First-principles data

When a heterostructure of monolayer WS₂ on polar monolayer α-In₂Se₃ ((√7×√7)R19° on (2×2) supercells, strain on the polar layer, polarization reversed from away from WS₂ to toward WS₂) is calculated with rev-vdW-DF2 (remark: not checked against measurements; sensitive to the choice of valence shells), the energy difference per unit area (final minus initial) is 1.29 meV Å⁻².
We ran optB86b-vdW on a vertical heterostructure of one WSe₂ monolayer on one polar α-In₂Se₃-type In₂S₃ monolayer (2×2 on √3×√3, rotated 30°, strain on the polar layer, value with P pointing at WSe₂ minus value with P pointing away from it) (remark: not checked against measurements; rough, as the gap is nearly or fully closed; sensitive to the choice of valence shells) and found that its energy difference per unit area (final minus initial) is 1.23 meV Å⁻².